Simulation summary

Calculations on the fcc rhodium (111) junction with a 7-atomic-plane N-terminated rock-salt TaN(111) liner (films in order from the bottom, supercell of 4/3/4 surface cells, strained ≤ 0.1% to match, close-packed rows of each film at 30° then 30° to those of the film below, no misorientation between the two leads) with r²SCAN (remark: an idealized interface; a layer is distorted or partly rebuilt) yield an interlayer spacing (between the TaN and the upper Rh) of 2.73 Å, a shortest N-Rh distance (between the TaN and the upper Rh) of 3.18 Å and a shortest Ta-Rh distance (between the TaN and the upper Rh) of 2.67 Å.